Simulation summary

Calculations on the (11-20) face of Mg-Au-Pb-Sn compound MgAu2PbSn2 [R3m] (9.2-Å-thick slab) with r²SCAN yield a vacuum work function of 4.15 eV.
Calculations on S3TeZn4 [P-43m] with r²SCAN yield a mean clamped-ion dielectric constant of 6.083.
With PET-MAD-S 1.6+D3(BJ) (machine-learned potential), we obtain for the (100) face of argutite (GeO2) (17.7-Å-thick slab) a specific surface energy of 1.38 J/m².
With PET-OMat-S (machine-learned potential), we obtain for Al2As3GaMgMn6 [P-6m2] an average volume per atom of 14.4 A^3/atom.
Calculations on Fe substituting for Ga (site 4 of 5) in InGa5As6 [Cm] (10% Fe) with LDA (remark: doubtful: the moment doesn't fit the electron count, so bands are partly filled on this k-mesh) yield a total spin magnetic moment of the cell of 3.663 μB and a max. atomic spin moment ms of 2.768 μB.
Calculations on a 2D form of MoSe3TeW [Pmc21] (2-layer) with PET-MAD-S 1.6+D3(BJ) (machine-learned potential) yield a cleavage energy Ecl of 0.45 J/m².
Calculations on a sheet of HfSTe [P3m1] (3 layers) with PBE+D3(BJ) (remark: doubtful) yield a vacuum work function of 4.63 eV.
Calculations on Ga substituting for W in a sheet of WMoS4 (16.7% Ga) with GGA-PBE (remark: doubtful) yield a total spin magnetic moment of the cell of 0.421 μB and a max. atomic spin moment ms of 0.092 μB.